Simulation summary

diamond cubic Si in Fd-3m, Zn_Si-Sn_Si associate, charge -1, spin 1/2, about C3v symmetry, nucleus: Si with 3 Si at 2.34 to 2.35 Å and 1 Sn at 2.53 Å, 2.53 Å from the atom with the most spin, mean of 3 alike by PBEsol on HSE06 geometries (remark: the isotropic part lacks core polarization) -> isotropic HFCC of ²⁹Si -4.22 MHz, axial component b of the ²⁹Si hyperfine tensor (A∥ = a + 2b) -3.61 MHz
4H-CSi, point defect Ni_i, 4H polytype, charge +1, spin 1/2, about Cs symmetry, nucleus: Si with 4 C at 1.85 to 1.89 Å, 3.74 Å from the atom with the most spin by DD-PBE0 on HSE06 geometries (remark: the isotropic part lacks core polarization) -> isotropic HFCC of ²⁹Si 8.54 MHz, axial component b of the ²⁹Si hyperfine tensor (A∥ = a + 2b) 0.18 MHz